Computed values

Within hybrid DFT (HSE06), CaSWO6 in P3 (remark: doubtful) is found to have a CBM effective mass of 1.77 m_e.

Within MACE-MPA-0 (machine-learned potential), Ca2ZrSnN4 in P2/m is found to have a Hill-averaged shear modulus GH of 97.54 GPa, a Hill-averaged Young's modulus of 240.1 GPa, a ν_VRH of 0.231, a longitudinal sound velocity vl (polycrystalline) of 7.231 km s⁻¹, a transverse elastic wave velocity in the polycrystal of 4.277 km s⁻¹ and a ΘD (elastic) of 592.8 K.